CdLi$_2$I$_4$ (No. 111) by PET-OMat-S (machine-learned potential) => min. optical phonon freq. at Γ (imag. as negative) 39.38 cm^-1
InPd$_2$Mn (No. 225), external pressure of 5 GPa by DFT (LDA) => min. optical phonon freq. at Γ (imag. as negative) 135.6 cm^-1
ordered Rb$_{0.5}$Cs$_{0.5}$O$_3$ (No. 65) by HSE03 => min. optical phonon freq. at Γ (imag. as negative) 26.00 cm^-1
GaMoNbSc (No. 99), (110) biaxial strain, ε = -0.5% by DFT-r2SCAN => min. optical phonon freq. at Γ (imag. as negative) 116.2 cm^-1
Pb3SnSe3Te (R3m) by DFT-PBEsol => min. optical phonon freq. at Γ (imag. as negative) 36.21 cm^-1
ordered Ba$_{0.5}$Sr$_{0.5}$Bi$_5$ (No. 12) by DFT-PBEsol => min. optical phonon freq. at Γ (imag. as negative) 16.46 cm^-1
TaCa$_2$CsO$_5$ (No. 71), in the RbCa$_2$TaO$_5$ lattice by DFT-PBEsol => min. optical phonon freq. at Γ (imag. as negative) 87.60 cm^-1, one-third of the trace of the high-frequency dielectric tensor 4.315, isotropically averaged refractive index n(λ → ∞) 2.077
HgCu$_2$GeTe$_2$SSe (No. 8), +1.2% uniaxial strain parallel to [001] by DFT-r2SCAN => min. optical phonon freq. at Γ (imag. as negative) 25.57 cm^-1